Calculated properties

Formula & Symmetry & System & Functional & Remark & ¹⁷⁷Hf HFC principal value A$_{ii}$ (lowest in magnitude) [MHz] & ¹⁷⁷Hf HFC principal value A$_{ii}$ (second largest in magnitude) [MHz] & Largest-magnitude principal value of the ¹⁷⁷Hf hyperfine tensor [MHz] \\
\hline
polar orthorhombic HfO$_{2}$ & Pca2$_{1}$ & oxygen divacancy (V$_{\mathrm{O}}$–V$_{\mathrm{O}}$), charge +1, spin 1/2, on the O site with 3 Hf at a mean 2.10 Å and the O site with 4 Hf at a mean 2.18 Å, about C1 symmetry, nucleus: Hf with 6 O at 2.04 to 2.22 Å, 6.5 Å from the atom with the most spin & DFT-HSE06 & hardly checked against measurements for such a metal; the electron may be partly the host's own; the orbital term is left out, and may be large; the isotropic part lacks core polarization & 41.7 & 44.7 & 59.4 \\